First-principles data

| Crystal | Space group | System | Method | Remark | Result |
|---|---|---|---|---|---|
| Mo5SSe4Te5 | P3m1 | - | N12 | doubtful: the average over energy may be far from the value at the Fermi level itself, and can even change the other way | average DOS within approximately ±0.4 eV of the Fermi level 0.576 states/eV per atom |
| Ag8 Au1 In3 | R3m, no. 160 | - | SG4 | doubtful: the k-mesh, or the interpolation on it, may be too coarse | average DOS within approximately ±0.4 eV of the Fermi level 0.361 states/eV per atom |
| Al1 Pt2 | Pnma, no. 62 | (010) biaxial strain, ε = -1.2% | r2SCAN | - | average DOS within approximately ±0.4 eV of the Fermi level 0.349 states/eV per atom; strain energy per atom 3.857 meV atom⁻¹; mean in-plane normal stress in the tension-positive convention -3.676 GPa |
| B4 Ga3 N4 P3 | R3m, no. 160 | 4.5 GPa | r2SCAN+rVV10 | - | average DOS within approximately ±0.4 eV of the Fermi level 0.092 states/eV per atom |
| FeCo2Ni2Pt | Amm2 | Amm2 order with 50% unlike pairs | r2SCAN | - | average DOS within approximately ±0.4 eV of the Fermi level 0.746 states/eV per atom; spin polarisation in the vicinity of the Fermi level -61.11 %; largest local magnetic moment (spin contribution) 3.115 μ_B; energy difference ΔE with respect to the Cm ordered configuration 0.736 meV atom⁻¹ |
| Al6 Nb1 Ti1 | Cmme, no. 67 | 8 GPa | LAK | - | average DOS within approximately ±0.4 eV of the Fermi level 0.267 states/eV per atom |
| Cr1 V8 W3 | C2/m, no. 12 | - | HSEsol | - | average DOS within approximately ±0.4 eV of the Fermi level 0.880 states/eV per atom |
| Fe3 In1 Sn2 | P6/mmm, no. 191 | 16 GPa | r2SCAN | - | average DOS within approximately ±0.4 eV of the Fermi level 0.365 states/eV per atom; largest local magnetic moment (spin contribution) 2.162 μ_B |